Simulation summary

[r2SCAN+rVV10] amorphous SiO2 with 4.1 OH per nm², band of the rock of CH3 bonded to N (mixed with the antisymmetric deformation of CH3 bonded to N; the highest in wavenumber of 6 such; one mode per cell) at the reacting site after the step O-H* + SiMe2(NMe2)2 → O-SiMe(NMe2)2* + CH4, 1.5 nm² cell (remark: one small patch, and a learned potential made the glass; the product may have lower forms): proportion of the band due to the named motion = 49 %
[r2SCAN+rVV10] clean Si(001)-2×1, band of the rock of SiH2 bonded to two Si (mixed with the wag of H bonded to two Si; motion of the slab's own bonds; one mode per cell) at the reacting site after the step Si2H6(g) → Si2H5* + H* (at the two atoms of one dimer (bare Si and bare Si)), 2.4 nm² cell (remark: the product may have lower forms): proportion of the band due to the named motion = 26 %